Calculated properties

Within DFT-r2SCAN, the neutral Te$_\text{Sb}$ defect in a sheet of BiSnSbTe$_4$ (28-site supercell, all Δμ = 0 relative to the elemental phases) is found to have a defect formation enthalpy ΔH$_f$ of 1.11 eV. Within PET-OMat-S (machine-learned potential), the neutral V$_\text{Ge}$ defect in MgGeP$_2$O$_8$ [C2/m, #12] (48-site supercell, all Δμ = 0 relative to the elemental phases) is found to have a defect formation enthalpy ΔH$_f$ of 10.15 eV. Within DFT-r2SCAN, the neutral Cd$_\text{i}$ defect in SnHfCd$_4$O$_8$ [P2/m, #10] (28-site supercell, all Δμ = 0 relative to the elemental phases) (remark: doubtful) is found to have a defect formation enthalpy ΔH$_f$ of 4.47 eV. Within DFT-r2SCAN, the neutral V$_\text{Bi}$ defect in BiAlMg$_2$O$_6$ [R3, #146] (40-site supercell, all Δμ = 0 relative to the elemental phases) is found to have a defect formation enthalpy ΔH$_f$ of 9.29 eV. Within PET-OMat-S (machine-learned potential), the neutral Zr$_\text{Co}$ defect (site 4 of 4) in Co$_8$NbZr$_3$ [Cm, #8] (36-site supercell, all Δμ = 0 relative to the elemental phases) is found to have a defect formation enthalpy ΔH$_f$ of 1.12 eV. The neutral V$_\text{Si}$ defect (site 2 of 7) in GeSi$_5$ [C222, #21] (supercell of 48 atoms, under silicon-rich conditions) was studied in DFT-PBEsol (remark: doubtful: it relaxed to a cell whose proportions differ from the given one's by over 8%), where its defect formation enthalpy ΔH$_f$ equals 3.25 eV. The neutral Se$_\text{i}$ defect in CuGeAsSe [R3m, #160] (28-site supercell, all Δμ = 0 relative to the elemental phases) was studied in optB86b-vdW (remark: doubtful: it includes the strain energy of another functional's geometry), where its defect formation enthalpy ΔH$_f$ equals 1.91 eV. Within r²SCAN+rVV10, a neutral In vacancy (site 7 of 7) in In7P2Sb5 [Cm] (42-atom cell, from the pure elements) (remark: doubtful: it includes the strain energy of another functional's geometry) is found to have a defect formation enthalpy ΔH$_f$ of 2.93 eV.